First-principles data

* hexagonal La2O3 [P-3m1], Hf on La's site next to Y on La's site, in its lowest form at each charge: DD-r²SCAN (remark: not checked against measurements) relaxation volume in charge state 0 -5.9 Å³